DFT results

rev-vdW-DF2 run on Ni overlayer of adatoms on Si-terminated NiSi2(111), in-plane cell area 1.15 nm² (remark: not checked against measurements; the surface itself rearranges; lies above a mixture of thinner and denser layers in rev-vdW-DF2) finished: mean formation energy per adsorbate (7.8 per nm², against Ni(s)) = -0.22 eV, mean formation energy per adsorbate (10.4 per nm², against Ni(s)) = -0.26 eV
RPBE + Boltzmann transport with electron-phonon scattering run on cubic silver cadmium antimonide AgCdSb (F-43m, #216) (remark: the same calculation in r2SCAN missed its lab check on Hall coefficients for a constant mean free path; without dispersion, so weakly bound layers or chains may lie too far apart; may not be converged) finished: ordinary weak-field Hall coefficient at 295 K (negative if electron-like) = 0.203 ×10⁻¹⁰ m³/C, phonon-limited Hall mobility at 295 K = 0.50 cm²/(V s)
HISS run on self-trapped holes (a peroxide at charge +2) in amorphous In-Zn oxide (In:Zn = 1:3), on atoms within a few Å of an O site at the top of the valence band, originally bonded to Zn at 1.98 Å, Zn at 1.98 Å, In at 2.07 Å, Zn at 2.14 Å (remark: a learned potential made the glass; not checked against measurements, and a related check on crystals missed; a single hole may be bound too weakly; one site in one model) finished: effective correlation energy U = -1.25 eV
ωB97M-V//ωB97X-D3(BJ) run on the gas-phase dissociation MoMeF4⁻ → MoF4 + CH3⁻ (remark: not checked against measurements) finished: dissociation energy at 0 K = 4.60 eV
scalar-relativistic MP2 run on isolated system of one neutral potassium atom and one neutral osmium atom, lowest state found, head-on (180° c.m. scattering), c.m. energies (remark: not checked against measurements) finished: distance of closest approach (at 300 eV) = 0.842 Å, distance of closest approach (at 1000 eV) = 0.612 Å
transition-state theory on rev-vdW-DF2//r2SCAN+rVV10 run on bare TiN(100) surface, MoOF4 adsorbed, 1.16 nm² periodic slab, gas held at 10 Pa (remark: not checked against measurements) finished: log10 of the equilibrium fractional coverage by the intact molecule, ignoring reactions (250 °C) = 0.0
harmonic transition-state theory on optB88-vdW//rev-vdW-DF2 run on the reaction SiH3N(C(CH3)(NCH3))(CH3)* → SiH2N(C(CH3)(NCH3))(CH3)* + H* on Ru(10-15) (remark: the same calculation in rev-vdW-DF2 missed its lab check on barriers; it probably has a faster way to split) finished: log10 of the backward rate constant in s⁻¹ (300 °C, per site at unit coverages) = 9.6, log10 of the reaction probability per collision from the gas (300 °C) = 0.0
DFT-LDA run on beryllium- and silicon-codoped wurtzite AlN, with 16.7% and 16.7% of cation sites occupied, respectively, zero external stress, random alloy modelled by one Al32Be8Si8N48 SQS (remark: the same calculation in r2SCAN+rVV10 missed its lab check) finished: electromechanical coupling kt² = 6.0 %